DFT results

| Crystal | Space group | Theory | Density of states at the Fermi level [per eV per atom] |
|---|---|---|---|
| intermetallic ScPd3Al2 | P4/mmm | DFT (r2SCAN) | 0.42 |